crystal	space group	case	theory	remark	(+/0) donor level above the valence band [eV]	(+/0) donor level below the conduction band [eV]	(0/-) acceptor level above the valence band [eV]	(0/-) acceptor level below the conduction band [eV]	(-/2-) double acceptor level above the valence band [eV]	(-/2-) double acceptor level below the conduction band [eV]
monoclinic HfO2	P21/c, No. 14	vanadium on the Hf site	r2SCAN with HSE06 band edges	less sure for a partly filled d or f shell; the host's gap may be too narrow; this method missed its lab check	1.95	3.74	2.67	3.02	4.51	1.17